Cu(Me-amd) adsorbed on Al-terminated θ-CuAl2(001) precovered with 6.2 C2H5 per nm², 1.46 nm² cell, Me-amd: N,N'-dimethylacetamidinate by rev-vdW-DF2 (remark: the surface itself rearranges; the layer rearranges into a higher form than its reference, and a lower one may exist; the layer has a lower arrangement that the search missed) → net Bader charge of the adsorbate -1.19 e, ΔWF on adsorption -0.55 eV, highest-frequency harmonic mode of the adsorbate 3094 cm⁻¹
non-crystalline Al2O3 with 7.2 surface OH per nm², reaction O-H* + InMe3 → O-InMe2* + CH4 (first ligand exchange), cell cross-section 1.11 nm² parallel to the surface by transition-state theory on ωB97M-V//r2SCAN+rVV10 (remark: r2SCAN+rVV10 missed its lab check on barriers; one patch of a glass that a learned potential made) → log10 of the rate in s⁻¹ per unoccupied site for gas-phase reactant at 1 Torr crossing the barrier at 400 °C 3.9, log10[k(100 °C)/s⁻¹], starting from the adsorbed state 4.7, log10[k(200 °C)/s⁻¹], starting from the adsorbed state 6.5, log10[k(300 °C)/s⁻¹], starting from the adsorbed state 7.6, log10[k(400 °C)/s⁻¹], starting from the adsorbed state 8.4